Within r²SCAN+D3(BJ), a Ti_Ni center in O1-NiO2 [P-3m1, no. 164] (1 in 9) is found to have a unit-cell parameter a of 2.800 Å, a cell length c of 4.387 Å, a mean distance between the dopant and its 6 nearest neighbours of 1.953 Å and a ΔV_atom/V_atom of 2.209 %.
Na substituting for Ga in chalcopyrite AgGaSe2 [I-42d] (1 in 10) was studied in r²SCAN, where its unit-cell parameter a equals 5.981 Å, its cell length c equals 11.27 Å, its mean distance between the dopant and its 4 nearest neighbours equals 2.724 Å and its ΔV_atom/V_atom equals 1.277 %.
A Ca_Mg center in MgLaY [I4mm, no. 107] (1 in 9) was studied in r²SCAN, where its unit-cell parameter a equals 3.869 Å, its cell length c equals 12.93 Å, its mean distance between the dopant and its 12 nearest neighbours equals 3.669 Å and its ΔV_atom/V_atom equals 1.648 %.
Within r²SCAN, Sb substituting for Sn in Ti2Sn [Cmcm] (1 in 12) is found to have a unit-cell parameter a of 3.583 Å, a length of lattice vector b of 13.84 Å, a cell length c of 4.426 Å, a mean distance between the dopant and its 10 nearest neighbours of 2.894 Å and a ΔV_atom/V_atom of -0.069 %.
Within r²SCAN, PdNiAuIn2 [P3m1, no. 156] is found to have a unit-cell parameter a of 4.363 Å, a cell length c of 5.452 Å, a crystal density of 10.93 g/cm³, a nearest-neighbor distance averaged over all atoms of 2.646 Å and an average bond length from Au to its 11 closest atoms of 2.865 Å.
Within r²SCAN, LuZnPO [C2/m] is found to have a unit-cell parameter a of 6.629 Å, a length of lattice vector b of 3.827 Å, a cell length c of 10.21 Å, a crystal density of 7.546 g/cm³, a nearest-neighbor distance averaged over all atoms of 2.274 Å and an average bond length from Lu to its 4 closest atoms of 2.258 Å.
A La_Y center in YCu3Al2 [Cmcm, no. 63] (1 in 4) was studied in r²SCAN, where its unit-cell parameter a equals 9.564 Å, its length of lattice vector b equals 8.032 Å, its cell length c equals 5.179 Å, its mean distance between the dopant and its 19 nearest neighbours equals 3.364 Å and its ΔV_atom/V_atom equals 1.875 %.
A (110)-oriented film of Au2Al (about 8 Å thick) was studied in GGA-PBEsol, where its unit-cell parameter a equals 4.249 Å, its length of lattice vector b equals 6.009 Å, its nearest-neighbor distance averaged over all atoms equals 2.565 Å and its geometric thickness (center to center of the outermost atoms) equals 6.399 Å.
Ca3V2O8 [C2/m, no. 12] was studied in HSE, where its unit-cell parameter a equals 9.977 Å, its length of lattice vector b equals 5.523 Å, its cell length c equals 6.791 Å, its crystal density equals 3.401 g/cm³, its nearest-neighbor distance averaged over all atoms equals 1.834 Å and its β (conventional cell) equals 114.0 degrees. In the lab, Ca3V2O8 (II, trigonal, R3c) shows a density of 3.172 g/cm³.
Within GGA-PBEsol, an In_Ga center (site 2 of 3) in U2RuGa8 [P4/mmm, no. 123] (3.12% In) (remark: not the ground state) is found to have a unit-cell parameter a of 4.268 Å, a cell length c of 10.87 Å, a mean distance between the dopant and its 12 nearest neighbours of 3.025 Å and a ΔV_atom/V_atom of 0.835 %.
YPt2Zn [P4/mmm, no. 123] was studied in GGA-PBEsol, where its unit-cell parameter a equals 3.433 Å and its cell length c equals 5.881 Å.
Within r²SCAN, Ge4Si5C3 [P3m1] is found to have a unit-cell parameter a of 3.492 Å and a cell length c of 18.07 Å.
IrAu8 [I4/mmm, no. 139] was studied in r²SCAN, where its unit-cell parameter a equals 8.649 Å, its cell length c equals 4.116 Å, its crystal density equals 19.07 g/cm³, its nearest-neighbor distance averaged over all atoms equals 2.850 Å and its shortest interatomic distance equals 2.838 Å.
Within r²SCAN, Zr4CoP [P4/mcc, no. 124] is found to have a unit-cell parameter a of 6.380 Å and a cell length c of 5.465 Å.
Within HSE, a Pb_Li center (site 2 of 3) in Li3NbO4 [P2/c, no. 13] (1 in 12) is found to have a unit-cell parameter a of 5.314 Å, a length of lattice vector b of 6.230 Å, a cell length c of 5.190 Å, a mean distance between the dopant and its 6 nearest neighbours of 2.428 Å and a ΔV_atom/V_atom of 10.46 %.
Within r²SCAN, Ga substituting for Ge in SrAl2Ge2O8 [P-3] (12.5% Ga) is found to have a unit-cell parameter a of 5.312 Å, a cell length c of 7.779 Å, a mean distance between the dopant and its 4 nearest neighbours of 1.836 Å and a ΔV_atom/V_atom of 0.307 %.
Within r²SCAN, Ru3IrNiAl5 [P4mm, no. 99] is found to have a unit-cell parameter a of 2.978 Å and a cell length c of 14.66 Å.
Within r²SCAN, an As_Ge center in GeSi4 [I41/a, no. 88] (1 in 8) is found to have a unit-cell parameter a of 8.667 Å, a cell length c of 5.474 Å, a mean distance between the dopant and its 4 nearest neighbours of 2.436 Å and a ΔV_atom/V_atom of -0.239 %.
Ti substituting for Sn in CuSbSnS4 [Imma] (1 in 4) was studied in r²SCAN, where its unit-cell parameter a equals 7.445 Å, its length of lattice vector b equals 7.558 Å, its cell length c equals 10.63 Å, its mean distance between the dopant and its 6 nearest neighbours equals 2.476 Å and its ΔV_atom/V_atom equals -2.105 %.
A Cd_Nb center (site 3 of 3) in BaNb7O9 [P4/mmm, no. 123] (7.14% Cd) was studied in r²SCAN, where its unit-cell parameter a equals 4.204 Å, its cell length c equals 12.55 Å, its mean distance between the dopant and its 4 nearest neighbours equals 2.341 Å and its ΔV_atom/V_atom equals 1.037 %.
An Al_Mg center (next to 4 Ir and 10 Mg) in Mg6Ir2Ag [P-3m1, no. 164] (1 in 24) was studied in r²SCAN, where its unit-cell parameter a equals 4.552 Å, its cell length c equals 8.486 Å, its mean distance between the dopant and its 14 nearest neighbours equals 2.981 Å and its ΔV_atom/V_atom equals -0.310 %.
Within r²SCAN, In2Ga2P3As [Amm2, no. 38] is found to have a unit-cell parameter a of 4.047 Å, a length of lattice vector b of 8.065 Å and a cell length c of 11.53 Å.
An Ag_In center in YCo2In [Pmma, no. 51] (1 in 8) was studied in r²SCAN, where its unit-cell parameter a equals 4.964 Å, its length of lattice vector b equals 3.998 Å, its cell length c equals 7.272 Å, its mean distance between the dopant and its 4 nearest neighbours equals 2.867 Å and its ΔV_atom/V_atom equals -0.583 %.
Within GGA-PBEsol, Au10Zn2Bi [P-1, no. 2] is found to have a unit-cell parameter a of 5.408 Å, a length of lattice vector b of 6.922 Å and a cell length c of 7.262 Å.
Y2IrSi2 [C2/m, no. 12] was studied in r²SCAN, where its unit-cell parameter a equals 10.61 Å, its length of lattice vector b equals 4.206 Å, its cell length c equals 10.04 Å, its crystal density equals 7.221 g/cm³, its nearest-neighbor distance averaged over all atoms equals 2.631 Å and its β (conventional cell) equals 119.0 degrees.
Within r²SCAN, MgRu6As4 [P-6m2, no. 187] is found to have a unit-cell parameter a of 7.213 Å and a cell length c of 3.663 Å.
Si8C7Ge [Amm2, no. 38] was studied in r²SCAN, where its unit-cell parameter a equals 6.388 Å, its length of lattice vector b equals 6.376 Å and its cell length c equals 8.984 Å.
A nanosheet of AlGeTe3 was studied in r²SCAN, where its unit-cell parameter a equals 6.961 Å and its geometric thickness (center to center of the outermost atoms) equals 3.532 Å.
Within GGA-PBEsol, a Ge_Al center in GdAlO3 perovskite [Pnma, no. 62] (1 in 8) is found to have a unit-cell parameter a of 5.309 Å, a length of lattice vector b of 7.451 Å, a cell length c of 5.255 Å, a mean distance between the dopant and its 6 nearest neighbours of 1.895 Å and a ΔV_atom/V_atom of 0.819 %.
Zn2STe [P3m1, no. 156] was studied in GGA-PBEsol, where its unit-cell parameter a equals 4.040 Å and its cell length c equals 26.52 Å.
A Cd_Zn center (next to 3 In and 6 La) in LaZnIn [P31m, no. 157] (1 in 9) was studied in r²SCAN, where its unit-cell parameter a equals 7.602 Å, its cell length c equals 4.567 Å, its mean distance between the dopant and its 9 nearest neighbours equals 3.179 Å and its ΔV_atom/V_atom equals 1.275 %.
Hg substituting for Al in HfNb2Al2 [P4/mbm] (1 in 12) was studied in r²SCAN, where its unit-cell parameter a equals 7.211 Å, its cell length c equals 3.467 Å, its mean distance between the dopant and its 9 nearest neighbours equals 2.820 Å and its ΔV_atom/V_atom equals 1.069 %.